{"compound": "Hf3Ti3Ge2Si", "space_group": "P-62m, hexagonal", "method": "PET-OMat-S (machine-learned potential)", "lowest optical phonon at the zone centre (negative if imaginary) [cm⁻¹]": 104.5}
{"compound": "Ir3Ge", "space_group": "I4/mcm", "method": "DFT (PBEsol)", "lowest optical phonon at the zone centre (negative if imaginary) [cm⁻¹]": 74.76}
{"compound": "HfTiMoNi", "space_group": "P4mm, tetragonal", "method": "vdW-DF-C09", "lowest optical phonon at the zone centre (negative if imaginary) [cm⁻¹]": 95.11}
{"compound": "Mg2PtSn", "space_group": "P6_3/mmc, hexagonal", "method": "PET-OMat-S (machine-learned potential)", "lowest optical phonon at the zone centre (negative if imaginary) [cm⁻¹]": 52.28}
{"compound": "Au2Cu3", "space_group": "R-3m, rhombohedral", "method": "DFT (PBEsol)", "lowest optical phonon at the zone centre (negative if imaginary) [cm⁻¹]": 66.00}
{"compound": "CsMoTeO6", "space_group": "P312", "method": "PET-OMat-S (machine-learned potential)", "lowest optical phonon at the zone centre (negative if imaginary) [cm⁻¹]": 51.03}
{"compound": "Mn2FePtNi2", "space_group": "P4mm, tetragonal", "method": "PET-OMat-S (machine-learned potential)", "lowest optical phonon at the zone centre (negative if imaginary) [cm⁻¹]": 79.35}
{"compound": "CaMg2S3", "space_group": "P-3m1, trigonal", "method": "PET-MAD-S 1.6 (machine-learned potential)", "lowest optical phonon at the zone centre (negative if imaginary) [cm⁻¹]": 132.5}
{"compound": "Y4ScAs5", "space_group": "I4/m", "method": "PET-OMat-S (machine-learned potential)", "lowest optical phonon at the zone centre (negative if imaginary) [cm⁻¹]": 97.74}
{"compound": "IrCoGa2", "space_group": "P4/mmm, tetragonal", "method": "DFT (PBEsol)", "lowest optical phonon at the zone centre (negative if imaginary) [cm⁻¹]": 107.8}
{"compound": "Fe4Ni", "space_group": "R-3m", "method": "EAM (force field)", "lowest optical phonon at the zone centre (negative if imaginary) [cm⁻¹]": 39.18}
{"compound": "MnNiF6", "space_group": "R-3", "method": "MACE-MPA-0 (machine-learned potential)", "lowest optical phonon at the zone centre (negative if imaginary) [cm⁻¹]": 117.2}
{"compound": "Pd2Ni", "space_group": "I4/mmm, tetragonal", "method": "MEAM (force field)", "lowest optical phonon at the zone centre (negative if imaginary) [cm⁻¹]": 118.5}
{"compound": "Ru2RhCo3", "space_group": "P3m1, trigonal", "method": "DFT (PBEsol)", "lowest optical phonon at the zone centre (negative if imaginary) [cm⁻¹]": 84.90}
{"compound": "Nb6Mo5Pt", "space_group": "Immm", "method": "DFT (PBEsol)", "lowest optical phonon at the zone centre (negative if imaginary) [cm⁻¹]": 111.5}
{"compound": "BiGaO3", "space_group": "Pmc2_1, orthorhombic", "method": "MACE-MPA-0+D3(BJ) (machine-learned potential)", "lowest optical phonon at the zone centre (negative if imaginary) [cm⁻¹]": 40.56}